Computed values

formula; space group; method; result
Ga4CuPt; P4/mmm, No. 123; PET-OMat-S (machine-learned potential); "shear modulus (Hill average) 23.84 GPa; Young's modulus (Hill average) 65.32 GPa; elastic constant C11 118.5 GPa; elastic constant C12 58.89 GPa; elastic constant C13 72.09 GPa; elastic constant C33 111.5 GPa"
Zr2HfO6; Cm, No. 8; DFT (PBEsol); "shear modulus (Hill average) 53.08 GPa; Young's modulus (Hill average) 141.8 GPa; Poisson's ratio (Hill average) 0.335; longitudinal speed of sound in a polycrystal 5.856 km/s; transverse speed of sound in a polycrystal 2.915 km/s"
SrMgCu2As2; P-3m1; PET-OMat-S (machine-learned potential); "shear modulus (Hill average) 22.92 GPa; Young's modulus (Hill average) 61.53 GPa; elastic constant C11 163.0 GPa; elastic constant C12 53.05 GPa; elastic constant C13 35.13 GPa; elastic constant C33 70.01 GPa"
Mo3GeSi2; P4/mmm, No. 123; PET-MAD-S 1.6 (machine-learned potential); "shear modulus (Hill average) 63.58 GPa; Young's modulus (Hill average) 172.2 GPa; elastic constant C11 253.5 GPa; elastic constant C12 133.4 GPa; elastic constant C13 195.9 GPa; elastic constant C33 238.4 GPa"
GaRhLa; Amm2, No. 38; PET-OMat-S (machine-learned potential); "shear modulus (Hill average) 22.21 GPa; Young's modulus (Hill average) 60.86 GPa; highest zone-centre vibration of the computed cell 216.0 cm⁻¹; Poisson's ratio (Hill average) 0.370; longitudinal speed of sound in a polycrystal 3.777 km/s; transverse speed of sound in a polycrystal 1.715 km/s"
Ga2Al5P4Sb3; R3m; SevenNet-l3i5 (machine-learned potential); "shear modulus (Hill average) 29.82 GPa; Young's modulus (Hill average) 77.13 GPa; elastic constant C11 104.5 GPa; elastic constant C12 40.36 GPa; elastic constant C13 39.14 GPa; elastic constant C33 113.2 GPa"
Zn6S3Se2Te; P31m, No. 157; Stillinger-Weber (force field); "shear modulus (Hill average) 34.54 GPa; Young's modulus (Hill average) 90.71 GPa; elastic constant C11 126.0 GPa; elastic constant C12 59.43 GPa; elastic constant C13 54.36 GPa; elastic constant C33 140.0 GPa"
ordered Sn0.1Si0.9; Imm2, No. 44; DFT (PBEsol); "shear modulus (Hill average) 54.89 GPa; Young's modulus (Hill average) 135.7 GPa; highest zone-centre vibration of the computed cell 498.5 cm⁻¹; Poisson's ratio (Hill average) 0.236; Vickers hardness (empirical estimate) 8.288 GPa; longitudinal speed of sound in a polycrystal 7.396 km/s"
ZnCd4STe4; R3m, No. 160; DFT (PBEsol); "shear modulus (Hill average) 15.93 GPa; Young's modulus (Hill average) 42.77 GPa; elastic constant C11 69.58 GPa; elastic constant C12 33.13 GPa; elastic constant C13 30.77 GPa"
Cd4MgSe4S; P1, No. 1; PET-OMAD-S+D3(BJ) (machine-learned potential); "shear modulus (Hill average) 13.34 GPa; Young's modulus (Hill average) 37.08 GPa; highest zone-centre vibration of the computed cell 346.1 cm⁻¹; energy of mixing from MgCd4S5 and MgCd4Se5 in the I-4 structure 0.017 meV/atom; Poisson's ratio (Hill average) 0.389; longitudinal speed of sound in a polycrystal 3.754 km/s"
Ga5AlN6; C222; PET-OMat-S (machine-learned potential); "shear modulus (Hill average) 109.7 GPa; Young's modulus (Hill average) 270.9 GPa; Poisson's ratio (Hill average) 0.235; Vickers hardness (empirical estimate) 16.56 GPa; longitudinal speed of sound in a polycrystal 7.587 km/s; transverse speed of sound in a polycrystal 4.465 km/s"
Mg2SnGeAs4; I-4; PET-OMAD-S (machine-learned potential); "shear modulus (Hill average) 21.22 GPa; Young's modulus (Hill average) 56.00 GPa; highest zone-centre vibration of the computed cell 287.2 cm⁻¹; energy of mixing from MgGeAs2 and MgSnAs2 in the I-42d structure 2.746 meV/atom; Poisson's ratio (Hill average) 0.320; longitudinal speed of sound in a polycrystal 4.317 km/s"